Computed values

Crystal, Space group, Case, Theory, Remark, Result
Mo6Co7 mu phase, -, -, DFT (r2SCAN), -, magnetic moment per atom 0.90 μ_B/atom
tetragonal Sc4Zr2Al2SiC, "I4/mmm, #139", uniaxial strain ε = -3.6% along [100], MGGAC, -, calculated band gap 0.00 eV
tetragonal Mg2Zr2NiPdIn2, "P-4m2, #115", -, DFT (r2SCAN), -, N(E) within ~0.2 eV of E_F 0.395 states/eV per atom
tetragonal HfPdAu, "I4mm, #107", -, DFT (LDA), doubtful: it includes the strain energy of another functional's geometry, formation energy -0.81 eV atom⁻¹